{"compound": "substitutional N at the O site in low-density amorphous InGaZnO4 (ρ = 4.75 g/cm³)", "system": "site: O, original bonds: O–Ga 1.86 Å, O–Ga 1.89 Å, O–In 2.23 Å", "method": "r2SCAN", "remark": "a learned potential made the glass; not checked against measurements, and a related check on crystals missed; a single hole may be bound too weakly; one site in one model; includes a lasting rearrangement of the glass", "(+1/0) donor level below the conduction band [eV]": 0.65, "(+1/0) donor level above the valence band [eV]": 0.93}